Computed values

monoclinic AsSe2 (C2/m), 2D sheet, 5L; vdW-DF2; directionally averaged hole effective mass (harmonic mean): 0.276 m0
LuSc3In2F14 (Imm2); PBEsol; strong-absorption edge at α = 10 × 10⁴ cm⁻¹: 4.447 eV; optical reflectivity at a wavelength of 589 nm: 8.343 %; index of refraction at 589 nm: 1.812; extinction coefficient at 589 nm: 0.000; index of refraction at 193 nm: 1.685; extinction coefficient at 193 nm: 0.306
cubic TiMn2Sb (Fm-3m), neutral Sb vacancy defect, 32 atoms per supercell; PBEsol+DMFT; largest lasting magnetic moment of any d shell in the paramagnetic regime: 3.050 μB; largest instantaneous d-electron local moment: 3.337 μB
orthorhombic cadmium orthostannate (Pbam), Se-on-O substitution (5-fold site), 1 of 16 replaced; optB86b-vdW; computed ε(lowest unoccupied) − ε(highest occupied): 0.053 eV
Ga3Al2P5 (Imm2); PBEsol+D3(BJ); formation enthalpy: -0.41 eV atom⁻¹
tetragonal Ni12Sn3Bi (P4/mmm); PET-OMat-S (machine-learned potential); elastic tensor component C44: 78.48 GPa; polycrystalline Poisson's ratio ν (Hill average): 0.314
orthorhombic WMoIrAg(1 0 0) surface (Pmma), 8.9 Å slab; HSE06 (remark: doubtful: it includes the strain energy of another functional's geometry); specific surface energy: 2.21 J/m2
tetragonal Fe2ZnAl (I-4m2), Cd-on-Zn substitution, 1 of 9 replaced; PBEsol; mean density of states in a window of roughly ±0.4 eV centred on EF: 0.704 states/eV per atom; spin polarization near the Fermi level: -36.65 %; net spin magnetization integrated over the cell: 37.56 μB; maximum local spin moment: 2.208 μB